{"formula": "IrCuGaAl", "sg": "Cmme", "xc": "DFT-r2SCAN", "formation energy [eV per atom]": -0.56}
{"formula": "La2MgCo", "sg": "#123", "xc": "DFT-r2SCAN", "formation energy [eV per atom]": -0.04}
{"formula": "C13H9NO3", "sg": "#2", "xc": "r²SCAN+rVV10", "formation energy [eV per atom]": -0.12}
{"formula": "Y3Rh2Ge3", "sg": "#63", "xc": "DFT-r2SCAN", "formation energy [eV per atom]": -1.03}
{"formula": "MgPH", "sg": "#5", "xc": "DFT-r2SCAN", "formation energy [eV per atom]": -0.45}
{"formula": "RhIr4", "sg": "#87", "xc": "DFT-r2SCAN", "formation energy [eV per atom]": -0.02}
{"formula": "TaCrNi", "sg": "#38", "xc": "DFT-r2SCAN", "formation energy [eV per atom]": -0.08}
{"formula": "Ag3In", "sg": "P63/mmc", "xc": "DFT-r2SCAN", "formation energy [eV per atom]": -0.05}
{"formula": "HfMn6Ge6", "sg": "#191", "xc": "DFT-r2SCAN", "formation energy [eV per atom]": -0.26}
{"formula": "Na2YPaTe4", "sg": "P2/m", "xc": "r²SCAN+rVV10", "formation energy [eV per atom]": -1.31}
{"formula": "Ba2Sr2Mg3", "sg": "#166", "xc": "DFT-r2SCAN", "formation energy [eV per atom]": 0.03}
{"formula": "Y4Sn2Ge", "sg": "#12", "xc": "DFT-r2SCAN", "formation energy [eV per atom]": -0.83}
{"formula": "La13In2", "sg": "#2", "xc": "DFT-r2SCAN", "formation energy [eV per atom]": -0.17}
{"formula": "PdCuGe", "sg": "#12", "xc": "DFT-r2SCAN", "formation energy [eV per atom]": -0.20}
{"formula": "Ba2CuZn4Ga3", "sg": "P-4m2", "xc": "DFT-r2SCAN", "formation energy [eV per atom]": -0.30}
{"formula": "LaRu2SnP", "sg": "#129", "xc": "DFT-r2SCAN", "formation energy [eV per atom]": -0.76}
{"formula": "Ru3Ir", "sg": "#25", "xc": "DFT-r2SCAN", "formation energy [eV per atom]": -0.05}
{"formula": "BaSiTeO6", "sg": "#163", "xc": "DFT-r2SCAN", "formation energy [eV per atom]": -2.29}
{"formula": "Y6PSe3S2", "sg": "C2/m", "xc": "DFT-r2SCAN", "formation energy [eV per atom]": -2.13}
{"formula": "Ag5Au6Sb", "sg": "#71", "xc": "DFT-r2SCAN", "formation energy [eV per atom]": -0.03}
{"formula": "KYb(SO4)2", "sg": "#2", "xc": "DFT-r2SCAN", "formation energy [eV per atom]": -2.16}
{"formula": "Rb3TeSe", "sg": "#174", "xc": "r²SCAN+rVV10", "formation energy [eV per atom]": -1.18}
{"formula": "Sn3Bi3Sb", "sg": "#2", "xc": "r²SCAN+rVV10", "formation energy [eV per atom]": 0.06}
{"formula": "NaSrAmWO6", "sg": "#8", "xc": "DFT-r2SCAN", "formation energy [eV per atom]": -2.76}